Task: estimate the DFT (PBEsol) result for Li_i in indium gallium zinc oxide (R3m) (ordered structure, +1 charge state).
Answer: dNN(Li–O) 1.97 Å, radial force constant of the shortest Li–O pair 1.3 eV/Å², interatomic distance r(Li–O) to the 2nd through 3rd closest O atoms 1.99 Å, bond-stretching force constant between lithium and each of its 2nd to 3rd closest oxygen atoms 1.1 eV/Å², shortest Li–Zn distance around Li (×3) 2.40 Å and Li–Zn bond-stretching force constant (3 nearest Zn neighbours) 2.8 eV/Å²